DFT results

- TlRe6Se8Cl3 (No. 2): r²SCAN energy of formation -0.68 eV per atom
- Nb3SeBr6Cl (No. 156): r2SCAN+rVV10 volume 25.4 Å³ per atom
- AgIn5 (No. 123): r²SCAN density 7.77 g/cm³
- Zr4ZnC2S (No. 187): r²SCAN field gradient Vzz (S) 2.78 ×10²¹ V/m², field gradient's asymmetry (S) 0.00, quadrupole coupling size (S) 4.67 MHz, highest NQR line (S) 2.33 MHz
- AgBi6O4(AsO4)4 (No. 2): r²SCAN hole mass (at 11° from a) 9.2 m_e, hole mass (at 20° from [110]) 13 m_e, hole mass (at 4° from the normal to the ab plane) 33 m_e
- CrUOSe2 (No. 12): r²SCAN sizes of spin moments (with spin-orbit coupling, U) 2.06 μB, net spin moment (with spin-orbit coupling) 5.89 μB per formula unit
- sodium tetratitanate (Na2Ti4O9) (No. 12): r²SCAN r2SCAN gap without the coupling 3.56 eV
- MgS (R3m): HSE06 calculated least direct gap 4.53 eV, calculated band gap with spin-orbit coupling 4.51 eV
- Rb2Ag2MgBr6 (No. 12): r2SCAN+rVV10 distance to the next valence band 0.01 eV
- ZrTaNb (No. 107): r²SCAN states at Fermi level with spin-orbit coupling 1.24 per eV per atom, cohesive energy with spin-orbit coupling 6.40 eV/atom
- ZrTi2As (Cmcm): r²SCAN states at the Fermi level 0.66 per eV per atom
- NdPaN2Se (No. 107): r²SCAN nearest neighbours (Pa–N) 2.18 Å, nearest neighbours (Nd–N) 2.39 Å, nearest neighbours (Nd–Se) 3.37 Å
- FeCuZn4 (No. 65): r²SCAN colour CIELAB (L*) 80, colour CIELAB (a*) 0.00, colour CIELAB (b*) -2, colour CIELAB (C*) 2
- B2 CoAl (Pm-3m): r²SCAN plasma frequency 4.28 eV, rms Fermi velocity 6.75 ×10⁵ m/s, resistivity times mean free path 19.5 ×10⁻¹⁶ Ω m²
- Cs2TiBr4 (No. 139): r2SCAN+U+rVV10 net moment 0.00 μB per atom
- CsLuW2O8 (P2/c): r²SCAN mean Bader basin volume (Cs) 33.9 Å³, mean Bader basin volume (Lu) 11.3 Å³, mean Bader basin volume (W) 9.5 Å³, mean Bader basin volume (O) 14.4 Å³